r2SCAN+rVV10 run on K₂CeMgSe₄ (P2/m, no. 10) finished: energy above hull = 22 meV/atom, cohesive energy = 4.00 eV/atom, density = 4.16 g/cm³
r2SCAN+rVV10 run on Na₃LaU₂Te₆ (C2/m, no. 12) finished: field gradient Vzz (La) = 1.48 ×10²¹ V/m², field gradient's asymmetry (La) = 0.08, quadrupole coupling size (La) = 7.36 MHz, highest NQR line (La) = 1.58 MHz
r2SCAN+U run on Co₃Mn₃V₂O₁₆ (P1, no. 1) finished: electron effective mass = 25.00 m_e
r2SCAN meta-GGA run on La₂Rh₃As (R3̄m, no. 166) finished: absorption of a small sphere in water (400 to 700 nm) = 15 μm²/μm³, absorption of a small sphere in water (700 to 1350 nm) = 5.1 μm²/μm³